Calculated properties

At the PBEsol level, Zr3SiO8 (space group Amm2, #38) shows a mean atomic volume of 11 Å³/atom.
According to PBEsol, Al2CoCu (space group P4/mmm, #123) (+2.4% [110] uniaxial strain) has an electronic density of states near the Fermi level (within about 0.2 eV) of 0.531 states/eV per atom, an average band velocity magnitude at EF of 4.233 10⁵ m/s, an E(ε) − E(0) of 4.103 meV per atom and a uniaxial stress (tension positive) of 4.413 GPa.
According to LDA, HfSSe (space group P-3m1) has a mean atomic volume of 22 Å³/atom.
At the PBE+U level, Eu3B2Se6 (space group C2/c, #15) shows an E_form of -1.4 eV/atom.
According to LDA, Nb6AlAs (space group Pm-3, #200) has a mean atomic volume of 16 Å³/atom.
At the PBE+D3(BJ) level, GeHg2SnO5 (space group P3m1, #156) shows an electronic density of states near the Fermi level (within about 0.2 eV) of 0.172 states/eV per atom.
At the r²SCAN level, CrPtTe4 (space group P2/m) (at 2 GPa) shows an electronic density of states near the Fermi level (within about 0.2 eV) of 0.322 states/eV per atom, a spin polarization near EF of 5.46 % and a largest local magnetic moment (spin contribution) of 3.052 μ_B.
At the r²SCAN level, ordered Mg0.5Zn0.5O (space group Pmc2_1, #26) (ε = +3% along [100], all other strain components zero) shows a total (electronic + ionic) dielectric constant of 7.
According to r²SCAN, Hf2ZrGeO8 (space group Cm, #8) (lattice fixed to that of Hf2TiGeO8) has a mean nearest-neighbour (NN) spacing of 1.897 Å and a mean Zr-site bond distance (CN = 6) of 2.089 Å.
At the PBEsol level, ScSi2NbTe8 (space group Cm) (-0.75% uniaxial strain along [010]) shows a distance from Si to its farthest first-shell neighbor of 2.728 Å.
According to WC, iridium monosilicide (IrSi) (space group Pm-3m, #221) has an electronic density of states near the Fermi level (within about 0.2 eV) of 1.131 states/eV per atom.
At the PBEsol level, Na6GeS (space group P-6m2, #187) (at 4 GPa) shows a mean atomic volume of 22 Å³/atom.